DFT results

With r²SCAN, we obtain for Mg2Cd2SSe3 (#156) a second-order elastic constant C13 of 38.04 GPa, a second-order elastic constant C33 of 83.92 GPa, a second-order elastic constant C44 of 14.60 GPa, a ν (Hill average) of 0.359, a polycrystalline longitudinal sound velocity of 4.221 km s⁻¹ and a transverse elastic wave velocity in the polycrystal of 1.981 km s⁻¹.
Calculations on C5H4F2OS2 (C2/c) (+1.5% biaxial strain in the (100) plane) with r2SCAN+rVV10 yield an E(ε) − E(0) of 0.516 meV/atom and a mean in-plane stress σ∥ (positive = tensile) of 0.404 GPa.
With rVV10, we obtain for C18H10Cl2O2S2 (#2) (-1.2% strain applied along the [100] axis) (remark: doubtful) a conduction-band effective mass of 5.52 m0.
With MACE-MPA-0 (machine-learned potential), we obtain for Ta4Mo3 (#12) ((001) in-plane biaxial strain of -0.5%) an E(ε) − E(0) of 1.099 meV/atom and a mean in-plane stress σ∥ (positive = tensile) of -2.091 GPa.
With r²SCAN, we obtain for Ba2Ag3Se2S2 (I4/mmm) a formation enthalpy of -1.12 eV atom⁻¹.
With G0W0+BSE, we obtain for Ca2HfTiO6 (#87) (pressurized to 1.5 GPa) an EB of the lowest-lying direct exciton of 0.542 eV, a spectral position of the lowest-energy bright exciton of 4.567 eV and an index of refraction at 589 nm (excitons included) of 2.238.
With rev-vdW-DF2, we obtain for silicon diselenide (#205) a formation enthalpy of -0.01 eV atom⁻¹. When SiSe2 (phase not stated) is measured, the formation enthalpy is -177.6 kJ/mol (single crystal, 298.15 K, fluorine combustion calorimetry).
Calculations on BaBiN3 (Pm-3m) with MACE-MPA-0 (machine-learned potential) yield an average volume per atom of 18.1 Å3/atom.